Calculated properties

| formula | system | theory | remark | average Born effective charge of Sc along the a axis [e] | mean Born effective charge Z*bb of Sc [e] | avg. Sc Born effective charge (BEC, cc component) [e] | average Born effective charge of Ti along the a axis [e] | mean Born effective charge Z*bb of Ti [e] | avg. Ti Born effective charge (BEC, cc component) [e] |
|---|---|---|---|---|---|---|---|---|---|
| anatase TiO2 supercell of 16 formula units with 1 Ti replaced by Sc and 1 Li added interstitially | stress-free Pmm2 phase, lowest-energy configuration sampled, parent anatase axes ordered a ≤ b | PBEsol on r2SCAN+rVV10 geometries | not checked against measurements | 4.51 | 4.50 | 4.10 | 6.48 | 6.43 | 5.64 |